Computed values

Formula; Symmetry; Case; Functional; Result
Hg2Cd2Mg2TeS5; C2; -1.5% uniaxial strain along [010]; HSE06; "maximum first-shell bond length around cadmium 2.575 angstrom; average transverse strain 0.601 %"
Nb2HfN; P4/nmm; -; OFR2; formation energy from the elements -0.95 eV atom⁻¹